Computed values

| compound | space group | system | functional | remark | result |
|---|---|---|---|---|---|
| MgO | Fm-3m | Ti on Mg's site, charge 0, spin 1, about C2h symmetry, nucleus: O with 5 Mg at 2.03 to 2.10 Å and 1 Ti at 2.19 Å, 2.19 Å from the atom with the most spin, mean of 2 alike | PBEsol on HSE06 geometries | - | Fermi contact hyperfine coupling a_iso of ¹⁷O 2.06 MHz; electron–nuclear dipolar coupling constant T for ¹⁷O (A∥ = A_iso + 2T) 1.92 MHz; CQ(¹⁷O) -0.41 MHz; Voronoi spin population of the atom 0.065 electrons |
| aqueous conversion of [Fe(C2H5O7P2)(H2O)4]⁻ (octahedral, quintet, ligand bound by 2 phosphoryl O, protonated at alcohol O and phosphoryl O) to [Fe(C2H5O7P2)(H2O)5]⁻ (octahedral, quintet, ligand bound by 1 phosphoryl O, protonated at alcohol O and phosphoryl O) | - | balanced by liquid water; ligand, in any protonation state: 1-hydroxyethane-1,1-diphosphonate | LC-ωPBE-D3(BJ)/SMD//B3LYP-D4 with no outer waters | not checked against measurements | standard Gibbs energy change (ΔG°, 25 °C) 14.3 kJ/mol |